Computed values

crystal  system  method  remark  result
SnSe2/MoSi2N4 van der Waals heterostructure  -  r2SCAN+rVV10  -  binding energy 15.90 meV/Å²; spacing 3.434 Å; interface dipole 0.121 eV
a-Sr0.6Hf0.4O1.4/4H-SiC heterojunction  -  r2SCAN with hybrid band edges  a learned potential made the glass  hole barrier 2.425 eV
cubic ScAl3(111) on top of tetragonal Sn(100)  -  r2SCAN+rVV10  -  work of separation 1.64 J/m²; shortest distance across 2.83 Å; contact potential 0.27 eV
ML MoSSe (S side down) contacted by Sb(0001)  -  r2SCAN+rVV10  -  unrelaxed work of separation 0.265 J/m²; spacing 3.379 Å; work function of the contact 4.209 eV; change of vacuum level on adding the sheet -0.351 eV
crystalline Zr3MoC4 on an a-Al2O3 substrate, with 4.5 interfacial O atoms per nm²  -  r2SCAN with HSE06 band edges  a learned potential made the glass; doubtful  hole barrier 4.372 eV
V3In on amorphous ZrO2  -  r2SCAN with HSE06 band edges  a learned potential made the glass; doubtful  hole barrier 3.908 eV
ZrNi2Ga/Si(001) Schottky contact  -  r²SCAN  -  interface energy 0.22 J/m²
ZrSi/Si(111) Schottky contact, with segregated Se  -  r2SCAN with HSE06 band edges  this method failed its lab check  electron barrier 0.36 eV; hole barrier 0.76 eV
Pnma PdGe(111) on Fm-3m ThO2(111)  -  r2SCAN+rVV10  -  shortest distance across 2.19 Å; interface dipole 0.85 eV
Ag/BP(001) Schottky contact  -  r²SCAN  -  interface energy 1.20 J/m²
Mo3Ru on an a-HfSiO4 substrate  -  r²SCAN  a learned potential made the glass  work function of the parted electrode 4.017 eV; unrelaxed work of separation 1.528 J/m²
HfO2(011) [Pbca] on top of β-Mo2N(101), which rearranged  -  r2SCAN+rVV10  this method missed its lab check  static permittivity of the film along the normal 20.0
B substituting for Si at the TiC(111)/4H-SiC(000-1) interface  3.05×10¹⁴ per cm²  HSE06  the reference site may not be converged; a lone dopant may differ; an idealized interface; the same calculation in r2SCAN failed its lab check on Si and Ge  segregation energy (from the interior of 4H-SiC) -1.92 eV
trigonal Se(10-10) covered by hexagonal BN(0001)  -  r2SCAN+rVV10 with HSE06 band edges  -  valence offset (film less substrate) -1.32 eV; conduction offset (film less substrate) 2.62 eV
F-43m GaP(110) on C2/m SrBi2O4(100)  -  r2SCAN+rVV10 with HSE06 band edges  -  valence offset (film less substrate) 1.11 eV; conduction offset (film less substrate) -0.21 eV
orthorhombic BiVO4(010) on top of scheelite CaWO4(001)  -  r2SCAN+rVV10  -  work of separation 1.27 J/m²; shortest distance across 2.48 Å; interface dipole 0.31 eV